Computed values

## In2Ga2TeSe3, sheet
DFT-LDA results
remark: doubtful: it includes the strain energy of another functional's geometry
mixing enthalpy ΔH_mix with respect to InGaSe₂ and InGaTe₂ in the same 2D structure: -2.051 meV per atom

## In2Ga2Te3Se, sheet
r2SCAN meta-GGA results
mixing enthalpy ΔH_mix with respect to InGaSe₂ and InGaTe₂ in the same 2D structure: -4.746 meV per atom